Calculated properties

1. Cu at the (21-31) twin boundary in hcp Ru, substituting for Ru 0.9 Å from the boundary plane, one solute atom per 0.93 nm²: r2SCAN meta-GGA (remark: this method missed its lab check) segregation energy from a substitutional site in bulk Ru (negative if bound) -0.70 eV